DFT results

compound & symmetry & case & theory & remark & result \\
\hline
gaseous Ti(NHtBu)(OMe)3 & - & name: (tert-butylamido)trimethoxotitanium & ωB97X-D3(BJ) & - & r(Ti-N) 1.887 Å; smallest titanium–oxygen internuclear separation (central atom to ligand) 1.793 Å; longest center-to-ligand Ti–O distance 1.803 Å; smallest N–Ti–O bond angle 106 deg; largest N–Ti–O bond angle 113 deg; minimum O-Ti-O angle 106 deg \\
BaF$_2$ bulk phase & Fm-3m & etch reaction BaF2(s) + TMEDA(g) → BaF2(TMEDA)(g) (TMEDA = tetramethylethylenediamine) & ωB97M-V//r²SCAN+rVV10 & only r2SCAN+rVV10 has a lab check's verdict & ΔE$_{rxn}$ per atom removed (overall reaction) 2.87 eV \\
SiTi & No. 62 & exactly stoichiometric & r²SCAN + transition-state theory with r²SCAN vibrations & this method missed its lab check on diffusion in compounds; leaves out a mechanism that could be faster; a lower path may exist & pre-exponential factor of the net-transport (non-tracer) diffusion coefficient of whole formula units along the c axis 20 cm²/s \\
amorphous Ga-Zn oxide (Ga:Zn = 1:2) & - & O atom (bonded to 1 Ga and 2 Zn at 1.81 to 2.10 Å), defect-free, quenched sample 4 & r2SCAN & such values missed their lab check; a learned potential made the glass & ¹⁷O quadrupole coupling constant (C_Q) -2.67 MHz; asymmetry η$_Q$ of the quadrupole coupling tensor 0.82 \\